DFT results

- Sc18C2O6N9H in No. 47: DFT-r2SCAN shear modulus 138 GPa, Young's modulus 333 GPa
- Sn4AlGaRb2 in No. 9: DFT-r2SCAN shear modulus 28 GPa, Young's modulus 67 GPa
- BaCa2Zn4ON4 in R-3m: DFT-r2SCAN shear modulus 80 GPa, Young's modulus 196 GPa
- WGa4O6Se2 in No. 6: r2SCAN+rVV10 shear modulus 47 GPa, Young's modulus 119 GPa
- ordered Ge0.75Si0.25S2 in No. 115: r2SCAN+rVV10 shear modulus 20 GPa, Young's modulus 51 GPa
- AlTiOs2 in No. 225: DFT-PBEsol shear modulus 117 GPa, Young's modulus 305 GPa
- Li2MgAg in Fm-3m: DFT-r2SCAN shear modulus 10 GPa, Young's modulus 27 GPa
- Tm3S4 in No. 47: r2SCAN+rVV10 shear modulus 46 GPa, Young's modulus 115 GPa
- WMn2Si in No. 225: DFT-r2SCAN shear modulus 158 GPa, Young's modulus 404 GPa
- Zr3B3N in No. 166: DFT-r2SCAN shear modulus 153 GPa, Young's modulus 372 GPa
- AlGeSe3 in R-3: r2SCAN+rVV10 shear modulus 22 GPa, Young's modulus 56 GPa
- Mg4TeSe3 in R3m: r2SCAN+rVV10 shear modulus 16 GPa, Young's modulus 43 GPa
- MoNb4ScB12 in No. 191: DFT-r2SCAN shear modulus 201 GPa, Young's modulus 486 GPa
- WCaN2 in No. 11: DFT-r2SCAN shear modulus 103 GPa, Young's modulus 267 GPa
- Gd9Ti6NbO28 in Pm: DFT-r2SCAN shear modulus 81 GPa, Young's modulus 206 GPa
- TiZrIn4Se10 in No. 1: r2SCAN+rVV10 shear modulus 19 GPa, Young's modulus 51 GPa
- PtSi2As2 in No. 14: r2SCAN+rVV10 shear modulus 69 GPa, Young's modulus 175 GPa
- RuTcY in No. 63: DFT-r2SCAN shear modulus 37 GPa, Young's modulus 104 GPa
- Ti4Hg2BiAgO12 in No. 71: r2SCAN+rVV10 shear modulus 83 GPa, Young's modulus 221 GPa
- CoYC in No. 131: DFT-r2SCAN shear modulus 67 GPa, Young's modulus 173 GPa
- Al2SiB2 in Pnma: DFT-r2SCAN shear modulus 125 GPa, Young's modulus 287 GPa
- Ti2Co2SnSe in P-4m2: DFT-r2SCAN shear modulus 80 GPa, Young's modulus 205 GPa
- Mn3BeSi4 in P4/mmm: DFT-PBEsol shear modulus 133 GPa, Young's modulus 330 GPa
- Zr8Mg3N11 in No. 166: DFT-r2SCAN shear modulus 142 GPa, Young's modulus 350 GPa
- KRuO3 in Pm-3m: r2SCAN+U shear modulus 97 GPa, Young's modulus 235 GPa
- ZnAl4ON4 in R3m: DFT-r2SCAN shear modulus 109 GPa, Young's modulus 277 GPa
- ScRbO2 in No. 194: r2SCAN+rVV10 shear modulus 65 GPa, Young's modulus 164 GPa
- ordered CdSb0.75As0.25 in No. 4: r2SCAN+rVV10 shear modulus 23 GPa, Young's modulus 59 GPa
- Te2SO7 in No. 31: DFT-r2SCAN shear modulus 19 GPa, Young's modulus 48 GPa
- Cs4RbSnP3 in P21/c: r2SCAN+rVV10 shear modulus 8.8 GPa, Young's modulus 22.8 GPa
- SnHg2S4 in No. 121: r2SCAN+rVV10 shear modulus 12 GPa, Young's modulus 32 GPa
- SnTiF6 in No. 1: DFT-r2SCAN shear modulus 13 GPa, Young's modulus 30 GPa